crystal & space group & method & result \\
\hline
BiPSe4 & C2/c, #15 & r2SCAN+rVV10 & average net Bader charge per Bi atom 1.13 e; average net Bader charge per P atom 0.53 e; average net Bader charge per Se atom -0.41 e \\
Mg6ZnIn & P-6m2 & r2SCAN & average net Bader charge per Mg atom 1.20 e; average net Bader charge per Zn atom -3.35 e; average net Bader charge per In atom -3.66 e \\
pyrite-type PdN2 & - & r2SCAN & average net Bader charge per Pd atom 0.77 e; average net Bader charge per N atom -0.38 e \\
MgY3C & Pm-3m, #221 & r2SCAN & average net Bader charge per Y atom 1.36 e; average net Bader charge per Mg atom -1.59 e; average net Bader charge per C atom -2.49 e \\
HfBa2Se3S & Immm, #71 & r2SCAN+rVV10 & average net Bader charge per Ba atom 1.50 e; average net Bader charge per Hf atom 2.15 e; average net Bader charge per Se atom -1.29 e; average net Bader charge per S atom -1.29 e \\
Sn4GeS6 & Cc, #9 & r2SCAN+rVV10 & average net Bader charge per Sn atom 1.05 e; average net Bader charge per Ge atom 1.41 e; average net Bader charge per S atom -0.93 e \\
Ti8SrS16 & P-3m1, #164 & r2SCAN+rVV10 & average net Bader charge per Sr atom 1.59 e; average net Bader charge per Ti atom 1.83 e; average net Bader charge per S atom -1.01 e \\
HfCu2Te2Se & C2/m, #12 & r2SCAN & average net Bader charge per Cu atom 0.16 e; average net Bader charge per Hf atom 1.86 e; average net Bader charge per Te atom -0.63 e; average net Bader charge per Se atom -0.93 e \\
BiNiSb & Pmn21, #31 & r2SCAN & average net Bader charge per Ni atom -0.28 e; average net Bader charge per Bi atom 0.21 e; average net Bader charge per Sb atom 0.07 e \\
Zn4Eu8Ba5O21 & I4/m, #87 & r2SCAN & average net Bader charge per Ba atom 1.54 e; average net Bader charge per Eu atom 2.01 e; average net Bader charge per Zn atom 1.24 e; average net Bader charge per O atom -1.37 e \\
SbTeCl & P63mc, #186 & r2SCAN+rVV10 & average net Bader charge per Sb atom 0.93 e; average net Bader charge per Te atom -0.29 e; average net Bader charge per Cl atom -0.64 e \\
C10H13BrO4S & P-1, #2 & r2SCAN+rVV10 & average net Bader charge per C atom 0.17 e; average net Bader charge per H atom 0.07 e; average net Bader charge per O atom -1.28 e; average net Bader charge per S atom 2.58 e; average net Bader charge per Br atom -0.13 e \\
lacunar spinel V4GaSe8 & F-43m, #216 & r2SCAN & average net Bader charge per Ga atom 1.05 e; average net Bader charge per V atom 1.35 e; average net Bader charge per Se atom -0.80 e \\
CaAu2Bi & Fm-3m & r2SCAN & average net Bader charge per Ca atom 1.42 e; average net Bader charge per Au atom -0.84 e; average net Bader charge per Bi atom 0.25 e \\
MgIn3Sn3 & R-3 & r2SCAN & average net Bader charge per Mg atom 1.42 e; average net Bader charge per In atom -0.12 e; average net Bader charge per Sn atom -0.35 e \\
NaKSiF6 & Pnma, #62 & r2SCAN & average net Bader charge per K atom 0.92 e; average net Bader charge per Na atom 0.92 e; average net Bader charge per Si atom 3.41 e; average net Bader charge per F atom -0.88 e \\
ZrNiGa5 & P4/mmm & r2SCAN & average net Bader charge per Zr atom 1.35 e; average net Bader charge per Ni atom -0.56 e; average net Bader charge per Ga atom -0.16 e \\
BiIr2Ti2As & Pm, #6 & r2SCAN & average net Bader charge per Ti atom 1.50 e; average net Bader charge per Ir atom -1.42 e; average net Bader charge per Bi atom 0.08 e; average net Bader charge per As atom -0.25 e \\
ZnTi2N & Cmcm, #63 & r2SCAN & average net Bader charge per Ti atom 1.38 e; average net Bader charge per Zn atom -0.83 e; average net Bader charge per N atom -1.92 e \\
Mg3ScLa2 & P4/mmm, #123 & r2SCAN & average net Bader charge per La atom 0.55 e; average net Bader charge per Sc atom 0.82 e; average net Bader charge per Mg atom -0.64 e \\
TaTiAlO6 & P42nm, #102 & r2SCAN & average net Bader charge per Al atom 2.60 e; average net Bader charge per Ti atom 2.39 e; average net Bader charge per Ta atom 3.06 e; average net Bader charge per O atom -1.34 e \\
C6H6N2O3 & P-1 & r2SCAN+rVV10 & average net Bader charge per C atom 0.87 e; average net Bader charge per H atom 0.18 e; average net Bader charge per O atom -1.22 e; average net Bader charge per N atom -1.32 e \\
AmLaLiSbO6 & P-1, #2 & r2SCAN & average net Bader charge per Li atom 0.91 e; average net Bader charge per La atom 2.17 e; average net Bader charge per Am atom 2.11 e; average net Bader charge per Sb atom 3.00 e; average net Bader charge per O atom -1.37 e \\
Pd3B & Pnma, #62 & r2SCAN & average net Bader charge per Pd atom -0.08 e; average net Bader charge per B atom 0.24 e \\